First-principles data

According to r²SCAN+rVV10, a surface F atom (bonded to Hf; level with the surface's top heavy atom; one of 3 alike) of monoclinic HfO2 (-111) surface after fluorination (18.3 × 10¹⁴ F atoms/cm²) (remark: the surface is metastable, as it has a lower form) has a r(F-Hf) of 1.89 Å.